Calculated properties

| Crystal | Symmetry | Case | Functional | Remark | E$_B$(Zr 3d) − E$_B$(Zr 3d, perfect crystal) [eV] |
|---|---|---|---|---|---|
| zirconium silicate (ZrSiO$_4$) | #141 | H$_{i}$-H$_{i}$ pair, charge 0, atom: Zr with 8 O at 2.14 to 2.28 Å and 2 H at 2.22 Å, 2.2 Å from the defect | HSE06 ΔSCF on r²SCAN geometries | such values missed their lab check, which had only other elements | 0.14 |
| monoclinic ZrO2 | P21/c | interstitial H next to interstitial H, charge 0, atom: Zr with 2 H at 2.06 to 2.11 Å and 7 O at 2.09 to 2.27 Å, 2.1 Å from the defect | HSE06 ΔSCF on r²SCAN geometries | such values missed their lab check, which had only other elements | -0.02 |